Simulation summary

When COOH adsorbed on Al-terminated Ni2Al3(10-11) is calculated with rev-vdW-DF2, the shortest O–Al bond length between adsorbate and surface is 1.92 Å, the shortest C–Al bond length between adsorbate and surface is 2.06 Å, the longest O–C bond in the adsorbed species is 1.33 Å and the d_O–H of the adsorbed species is 0.99 Å.